First-principles data

Q: What does PBEsol give for a Hf₃GaN(1 1 0) slab (#63) (film thickness 12.7 Å)?
A: The average DOS within approximately ±0.2 eV of the Fermi level is 0.724 states/eV per atom.

Task: estimate the TM result for Pb₃Nb₂O₈ (#166).
Answer: V/N 15.9 Å³ per atom